PBEsol ΔSCF on r2SCAN+rVV10 geometries predicts that a surface Ru atom (bonded to 6 Al and 4 Ru, and to C of the adsorbate; 0.1 Å above the adsorbate-free surface's top heavy atom) beside intact adsorbed CF3 on bare RuAl(110) (coverage 1.00 per nm²) (remark: its lab check passed, but had no case like this; at best metastable, as a reacted form is lower) has a ruthenium 3d5/2 core-electron binding energy shift (ΔCEBE) from the same level in the substrate of 0.30 eV.